Formula; Symmetry; System; experimental value; Method; Result
MoNiB2; Pnma, orthorhombic; -; -; PBEsol; "average linear CTE at room temperature from full quasi-harmonic PBEsol calculations 6.8 ppm/°C; magnitude ratio of negative to positive mode contributions to the CTE at room temperature (PBEsol) 0.0 %"
SbS3F5; P1, triclinic; -; -; r²SCAN+D4; density ρ 3.09 g/cm^3
AlWO4; C2/m, monoclinic; temperature: 300; -; Boltzmann equation in PET-MAD, on a structure that the potential relaxed and DFT didn't; "wave-like tunneling fraction of κ_L at room temperature from the Boltzmann transport equation with a machine learning potential 1 %; relative weight of the four-phonon channel in the scattering of phonons that carry heat, from MLIP-based Boltzmann transport at room temperature 3 %; phonon mean free path at 50% cumulative lattice thermal conductivity at room temperature (BTE, machine-learning potential) 64.1 nm"
h-boron nitride; -; -; band gap 6.4 eV (hexagonal, approximate); optB86b-vdW; calculated band gap 4.17 eV